Calculated properties

Task: estimate the DFT-HSE06 result for Gd16AgCu15O48 in C2/m (remark: the magnetic order is undecided).
Answer: max. atomic moment 6.87 μB and saturation magnetic polarisation Js 0.00 T

Task: estimate the DFT-r2SCAN result for UTaC2 in R-3m.
Answer: max. atomic moment 1.19 μB, saturation magnetic polarisation Js 0.00 T, absolute DOS spin polarization at EF 0.00 % and E(lowest non-FM order) − E(FM) -22 meV per magnetic atom

Q: What does r2SCAN+rVV10 give for Mg2MnN2 in I4/mmm?
A: The max. atomic moment is 3.20 μB, the saturation magnetic polarisation Js is 0.00 T and the E(lowest non-FM order) − E(FM) is -81 meV per magnetic atom.

Q: What does DFT-r2SCAN give for Sr10Ce2Cu3O6N6 in Immm (remark: the magnetic order is undecided)?
A: The max. atomic moment is 0.30 μB, the saturation magnetic polarisation Js is 0.02 T, the absolute DOS spin polarization at EF is 72 % and the E(lowest non-FM order) − E(FM) is 0.0 meV per magnetic atom.

Task: estimate the r2SCAN+rVV10 result for CsSc2Sb2 in I4/mmm (remark: the magnetic order is undecided).
Answer: max. atomic moment 0.32 μB, saturation magnetic polarisation Js 0.00 T, absolute DOS spin polarization at EF 0.00 % and E(lowest non-FM order) − E(FM) -1 meV per magnetic atom

Q: What does DFT-r2SCAN give for NaCaPd6 in P6_3/mmc (remark: the magnetic order is undecided)?
A: The max. atomic moment is 0.13 μB, the saturation magnetic polarisation Js is 0.06 T, the absolute DOS spin polarization at EF is 18 % and the E(lowest non-FM order) − E(FM) is 0.7 meV per magnetic atom.

Q: What does DFT-r2SCAN give for CeHf6O9N3 in P1 (remark: the magnetic order is undecided)?
A: The max. atomic moment is 0.89 μB, the saturation magnetic polarisation Js is 0.05 T and the E(lowest non-FM order) − E(FM) is 0.0 meV per magnetic atom.

Q: What does DFT-r2SCAN give for Co3PtAl4 in R-3m?
A: The max. atomic moment is 1.17 μB, the saturation magnetic polarisation Js is 0.00 T, the absolute DOS spin polarization at EF is 0.00 % and the E(lowest non-FM order) − E(FM) is -38.1 meV per magnetic atom.